First-principles data

elpasolite LuNaCs₂Cl₆ | r2SCAN+rVV10 shifted to the HSE06 gap | long-wavelength refractive index: 1.69 | ε_∞: 2.84 | refractive index at a wavelength of 589 nm: 1.71 | Abbe number: 48 | photon energy hν at the 1 per micron onset of direct absorption: 7.01 eV | calculated optical absorption onset relative to E_g: 0.12 eV
Sn₂AuCuSe₄ (Fmm2) | HSE | calculated SOC-corrected band gap: 0.00 eV
GaZn₃Nb₂ (R-3m) | r²SCAN | elastic constant C11: 305 GPa | elastic constant C12: 92.4 GPa | elastic constant C13: 90.0 GPa | elastic constant C33: 273 GPa | elastic constant C44: 109 GPa | elastic constant C14: -3.3 GPa
Sc₄Sr₃O₉ (R3) | r²SCAN | G: 62.7 GPa | E: 163 GPa | Poisson's coefficient ν: 0.30 | ρ: 4.45 g cm⁻³ | bulk modulus (K): 133 GPa | universal anisotropic index: 0.64